First-principles data

Within LAK, TiSnPb2O6 (Pmm2, orthorhombic) (remark: doubtful) is found to have a harmonic average of the effective mass of holes over crystal directions of 0.726 m_e. Within PET-OMat-S (machine-learned potential), Bi2Mg2Ca (P-3m1, trigonal) ([1-100] axis strained uniaxially by +1%) (remark: without LO-TO splitting) is found to have a highest optical phonon frequency at Γ of 223 cm^-1. HfTaCN (R3m, rhombohedral) was studied in LDA (VWN), where its theoretical energy band gap equals 0.00 eV. VMn7C2 (P4/mmm) was studied in DFT-LDA (remark: doubtful), where its magnetic moment per atom equals 0.01 μB per atom.